Calculated properties

Q: What does DFT (PBEsol) give for RuCoAl(001) (#63) (6.4 Å film)?
A: The density of states within about 0.2 eV of the Fermi level is 1.270 states/eV per atom, the spin polarisation near the Fermi level is -26.26 % and the largest spin moment on one atom is 1.620 μB.

Q: What does r2SCAN meta-GGA give for the (110) surface of ZrTiSi4 (F222) (8.6 Å film)?
A: The density of states within about 0.2 eV of the Fermi level is 0.568 states/eV per atom.